α-Al2O3, Cu–N defect pair (Cu_i–N_O), charge +1, spin 1/2, about C1 symmetry, nucleus: Al with 5 O at 1.83 to 2.12 Å and 1 N at 1.88 Å, 2.8 Å from the atom with the most spin by hybrid DFT (HSE06) (remark: the isotropic part lacks core polarization) -> smallest-magnitude principal component of A(²⁷Al) -6.40 MHz, principal ²⁷Al hyperfine coupling of second-largest magnitude -7.76 MHz, largest-magnitude principal component of A(²⁷Al) -8.38 MHz
wurtzite AlN, Fe at the Al position (FeAl), charge -1, spin 2, about Cs symmetry, nucleus: Al with 4 N at 1.84 to 1.91 Å, 3.11 Å from the atom with the most spin, mean of 2 alike by hybrid DFT (HSE06) (remark: the isotropic part lacks core polarization) -> smallest-magnitude principal component of A(²⁷Al) 1.16 MHz, principal ²⁷Al hyperfine coupling of second-largest magnitude 1.44 MHz, largest-magnitude principal component of A(²⁷Al) 3.07 MHz